Formula & Symmetry & Case & Theory & Remark & Result & experimental value \\
\hline
Sc3AuN & Pm-3m & - & DFT (LDA) & without LO-TO splitting & highest phonon wavenumber at q = 0 (without LO–TO splitting) 490 cm^-1 & - \\
half-Heusler LuNiBi & F-43m, #216 & (001) biaxial strain, ε = -1% & DFT-HSE06 & doubtful: the run may have ended in a false, metastable or unconverged electronic or spin state & computed bandgap energy 0.21 eV & - \\
orthorhombic Ca3PbF8 & Cmmm, #65 & (001) biaxial strain, ε = +3% & DFT-PBE & - & distance from Pb to its farthest first-shell neighbor 2.593 angstrom; lattice strain perpendicular to the (001) planes -2.840 % & - \\
trigonal ScAl3B2N6 & P3m1, #156 & - & LAK & - & harmonic average of the effective mass of holes over crystal directions 0.792 m_0 & - \\
orthorhombic HfGe2 (hafnium digermanide) & Cmcm, #63 & under biaxial strain of +1% in the (001) plane, other dimensions fixed & PET-OMAD-S (machine-learned potential) & - & strain energy 2.702 meV atom⁻¹; mean biaxial stress (tension positive) 2.421 GPa & - \\
Ruddlesden-Popper Ba2PbO4 & I4/mmm & at 15 GPa & DFT-PBE & - & ΔV/V0 -12.17 % & - \\
monoclinic In2GaAlO6 & Cm, #8 & uniaxial strain ε = +2.4% along [100] & MACE-MPA-0 (machine-learned potential) & - & strain energy 1.927 meV atom⁻¹; uniaxial stress (+ tensile, − compressive) 2.067 GPa & - \\
In2Te3 (indium(III) telluride) & - & 2D sheet & DFT-r2SCAN & - & mean distance to the closest neighbouring atom 2.931 angstrom; thickness excluding van der Waals radii 6.986 angstrom; unit cell dimension a 4.254 angstrom; mean distance between the indium site and the 6 closest atoms 3.021 angstrom & - \\
tetragonal HfGe3O8 & P-42m, #111 & using the HfSn3O8 cell parameters & optB88-vdW & - & computed bandgap energy 0.00 eV & - \\
ZrO2 & P42/nmc & -4.5% biaxial strain in the (100) plane, other dimensions held & HSE06@PBE & - & computed bandgap energy 6.02 eV & unstrained ZrO2 (tetragonal, P42/nmc): band gap 5.8 eV \\
rhombohedral NbSiGeC & R3m, #160 & - & DFT-PBE & - & ρ 4.992 g cm⁻³; mean distance to the closest neighbouring atom 2.067 angstrom; unit cell dimension a 3.499 angstrom; c 19.35 angstrom; mean distance between the niobium site and the 3 closest atoms 2.131 angstrom & - \\
orthorhombic ScTaO4 (scandium tantalate) & Cmmm, #65 & - & SCAN & doubtful: it includes the strain energy of another functional's geometry & E_form -3.46 eV per atom & - \\
In3Al2NP4 & R3m & - & GFN1-xTB (tight binding) & - & volume 22.4 Å^3/atom & - \\
trigonal CrTiNbN3 & P-3m1, #164 & +3.6% strain along [0001], no Poisson relaxation & PET-OMat-S (machine-learned potential) & - & strain energy 11.76 meV atom⁻¹; uniaxial stress (+ tensile, − compressive) 10.81 GPa & - \\
monoclinic B3Al2As5 & C2, #5 & - & PBE+D3(BJ) & doubtful: it includes the strain energy of another functional's geometry & E_form -0.04 eV per atom & - \\
TiRuO4 & Pmn21 & -2.25% uniaxial strain along [001] & MACE-MPA-0 (machine-learned potential) & - & strain energy 1.775 meV atom⁻¹; uniaxial stress (+ tensile, − compressive) -2.137 GPa & - \\